First-principles data

When Cs6K4Pd3Pt2C10 (C2/m) is calculated with Boltzmann equation in r²SCAN, the fractional contribution of intermode tunnelling to κ_ph at T = 300 K from the phonon Boltzmann equation in r2SCAN is 11.34 %, the average phonon linewidth-to-frequency ratio at 300 K from the Boltzmann transport equation with r2SCAN is 4.83 % and the r²SCAN-calculated mean κ_ph at 300 K is 3.17 W m⁻¹ K⁻¹.
When Os4 Se5 Te3 (R3, rhombohedral) is calculated with a learned potential, quasi-harmonic to first order, on a structure that the potential relaxed and DFT didn't, the α_L (directional avg., 300 K, ML potential) is 6.5 ppm/K, the MLIP-predicted mean CLTE, 300 K to 1000 K is 6.8 ppm/K, the mean Grüneisen constant at 300 K using a machine-learned force field is 1.53, the thermal pressure coefficient at 300 K from a machine-learning potential is 3.10 MPa/K, the a-axis CTE at 300 K (MLIP) is 6.6 ppm/K and the linear thermal expansivity parallel to b at T = 300 K (machine-learned force field) is 6.6 ppm/K.
We ran rev-vdW-DF2 on PtHf5Sn6S24 (P-31m) and found that its volume is 22.6 Å3/atom.
When the (011) surface of As1 Bi1 Cd1 Sr2 (Cmc21, orthorhombic) is calculated with r²SCAN+rVV10 (remark: may be polar), the surface energy γ is 0.70 J/m².
We ran DFT-r2SCAN on Ga2 Ge2 O7 (P2/m, monoclinic) and found that its compression modulus is 199 GPa.
We ran DFT-r2SCAN on Na4Ag2O (P4/nmm) and found that its ρ_calc is 4.31 g/cm3, its energy relative to the most stable decomposition products is 114 meV per atom, its E_coh is 2.34 eV/atom and its D(E_F) is 0.17 per eV per atom.
We ran DFT-r2SCAN on Ba9Sn5Br16 (Pmn21) and found that its ρ_calc is 5.05 g/cm3, its energy relative to the most stable decomposition products is 30 meV per atom, its E_coh is 3.94 eV/atom and its D(E_F) is 0.11 per eV per atom.
We ran DFT-r2SCAN on Lu2CrTh3O12 (P-42m) (temperature: 300) and found that its phonon thermal conductivity along the c axis at 300 K from r2SCAN Boltzmann transport calculations is 2.64 W m⁻¹ K⁻¹.